First-principles data

Q: What does DFT (PBEsol) give for HfNbMo3 (R3m, rhombohedral)?
A: The atomic volume is 16.6 A^3/atom.

Q: What does DFT (PBEsol) give for SrHfV2O8 (C2/m, monoclinic) (+0.75% strain applied along the [001] axis)?
A: The lowest ω_opt(Γ) (< 0 if imaginary) is 36.23 cm⁻¹, the mean high-frequency relative permittivity is 3.869 and the n∞ (orientational average) is 1.967.

Task: estimate the DFT (PBEsol) result for CaZnOSe (P6_3mc, hexagonal).
Answer: computed bandgap energy 2.07 eV

Task: estimate the r²SCAN0 result for K2SiH6 (Fm-3m).
Answer: atomic volume 12.8 A^3/atom

Task: estimate the DFT (PBEsol) result for AuGeP (R3m).
Answer: near-Fermi-level density of states (DOS, window half-width ≈ 0.2 eV) 0.379 states/eV per atom and average Fermi velocity 9.674 10⁵ m/s

Task: estimate the rVV10 result for C2Cl4S2 (P21/c) (remark: without LO-TO splitting).
Answer: highest Γ-point phonon frequency 785 cm⁻¹

Q: What does PET-OMat-S (machine-learned potential) give for Ba2Rh (Fm-3m, cubic) (at the lattice parameters of Sr2Rh)?
A: The lowest ω_opt(Γ) (< 0 if imaginary) is 91.97 cm⁻¹.

Q: What does bond-order (force field) give for Cd2Zn3Te5 (I-4m2, tetragonal)?
A: The lowest ω_opt(Γ) (< 0 if imaginary) is 44.43 cm⁻¹.